rhombohedral Bi₂Ga₂CaO₇ [R32] by PBEsol+D3(BJ) => harmonic mean of the directional hole effective masses 2.813 mₑ
tetragonal PbSnZnBeAs₄ [I4̄] by HSE06 => harmonic mean of the directional hole effective masses 0.092 mₑ, mixing energy relative to BeZnSn₂As₄ and BeZnPb₂As₄ in the I4̄ structure -2.673 meV per atom
orthorhombic Na₅H₄Cl [Immm] by r2SCAN+D4 (remark: doubtful) => harmonic mean of the directional hole effective masses 1.984 mₑ
hexagonal LiRbSe [P6̄m2] by r2SCAN (remark: doubtful) => harmonic mean of the directional hole effective masses 1.087 mₑ
Li2NbBiO6 [R-3] by r2SCAN => harmonic mean of the directional hole effective masses 1.956 mₑ
monoclinic HfCs₂Cl₄Br₂ [C2/m] by SCAN (remark: doubtful) => harmonic mean of the directional hole effective masses 2.893 mₑ
B3P2N [P3m1] by r2SCAN => harmonic mean of the directional hole effective masses 0.369 mₑ
tetragonal CdCs₂Cl₂Br₂ [I4/mmm] by SOGGA (remark: doubtful) => harmonic mean of the directional hole effective masses 2.508 mₑ
orthorhombic Zn₃CdTe₂S₂ [Amm2] by rev-vdW-DF2 => harmonic mean of the directional hole effective masses 0.202 mₑ
tetragonal GaAuSiSe₄ [I4̄] by PBEsol => harmonic mean of the directional hole effective masses 0.268 mₑ, modulus of rigidity (Hill average) 19.41 GPa, Hill Young's modulus E_H 50.08 GPa, single-crystal elastic constant C11 58.33 GPa, single-crystal elastic constant C12 22.30 GPa
monoclinic Al₃InP₂Sb₂ [Cm] by r2SCAN => harmonic mean of the directional hole effective masses 0.227 mₑ
MgCd4Te5 [I-4m2] by r2SCAN => harmonic mean of the directional hole effective masses 0.266 mₑ, modulus of rigidity (Hill average) 14.00 GPa, Hill Young's modulus E_H 37.62 GPa, single-crystal elastic constant C11 62.95 GPa, single-crystal elastic constant C12 23.38 GPa
CsScS2 [R-3m] by PBEsol => harmonic mean of the directional hole effective masses 0.486 mₑ, modulus of rigidity (Hill average) 31.55 GPa, Hill Young's modulus E_H 78.46 GPa, single-crystal elastic constant C11 91.30 GPa, single-crystal elastic constant C12 26.26 GPa
monoclinic InKRb₂I₄ [P2/m] by r2SCAN (remark: doubtful) => harmonic mean of the directional hole effective masses 1.596 mₑ
trigonal BiLuO₂S [P3m1] by r2SCAN => harmonic mean of the directional hole effective masses 0.626 mₑ
monoclinic Sb₂Ti₄O₁₁ [C2/m] by r2SCAN => harmonic mean of the directional hole effective masses 2.434 mₑ
rhombohedral Zn₃Mg₂Se₄Te [R3m] by HLE17 => harmonic mean of the directional hole effective masses 0.562 mₑ
triclinic Ti₂S₄Br₃Cl [P1] by BEEF-vdW => harmonic mean of the directional hole effective masses 2.304 mₑ
Cu2HgGeS2Se2 [Fmm2] by r2SCAN (remark: doubtful: the gap is so narrow that the bands may be inverted) => harmonic mean of the directional hole effective masses 0.635 mₑ
orthorhombic Sn₂GeSi₅ [Pmm2] by mBEEF => harmonic mean of the directional hole effective masses 0.169 mₑ
monoclinic Cd₂PbRb₂Te₄ [C2/m] by HLE17 => harmonic mean of the directional hole effective masses 0.882 mₑ
hexagonal ZnSnSeTe [P6₃mc] by rVV10 => harmonic mean of the directional hole effective masses 0.237 mₑ, modulus of rigidity (Hill average) 11.60 GPa, Hill Young's modulus E_H 30.43 GPa, single-crystal elastic constant C11 63.60 GPa, single-crystal elastic constant C12 21.78 GPa
Na2GeClBr3 [Immm] by PBEsol => harmonic mean of the directional hole effective masses 0.132 mₑ
tetragonal SnAlCuS₄ [I4̄] by PBEsol => harmonic mean of the directional hole effective masses 0.584 mₑ, modulus of rigidity (Hill average) 24.87 GPa, Hill Young's modulus E_H 62.36 GPa, single-crystal elastic constant C11 60.26 GPa, single-crystal elastic constant C12 30.32 GPa